We ran PET-OMat-S (machine-learned potential) on MoWVReTe8 (Cm, No. 8) (remark: doubtful: it includes the strain energy of another functional's geometry) and found that its mixing enthalpy with respect to Imm2 Mo2VReTe8 and Imm2 W2VReTe8 is -0.508 meV atom⁻¹.

We ran DFT-LDA on cadmium sulfide (11-20) (R3m, No. 160) (thickness t = 10.3 Å) and found that its ionisation energy is 6.1 eV. Experiment gives CdS (phase not stated) an ionisation energy of 7.26 eV (photothreshold).